DFT results

* a-InGaZnO4 obtained at a quenching rate of 270 K ps⁻¹, In atom (with a share of the trapped electrons; neighbours O at 2.10, 2.20, 2.36 and 2.37 Å; nearest metal Ga at 2.64 Å; 2.53 Å from the defect) at interstitial H (charge -1; as a hydroxyl; nearest metals Zn at 2.4 Å, Zn at 2.4 Å, In at 2.5 Å, Ga at 2.6 Å and In at 2.6 Å): DFT-r2SCAN (remark: not checked against measurements; a learned potential made the glass; metals trap two of the electrons, and in HSE06 such forms are almost never as stable as charge +1; without the cell's charged background, about 0.2 eV higher per unit of positive charge; with the core hole its sign may differ) initial-state In 1s core-level shift (CLS) from the mean In binding energy in the defect-free film 0.28 eV, defect-induced initial-state shift in the In 1s binding energy of the same atom 0.10 eV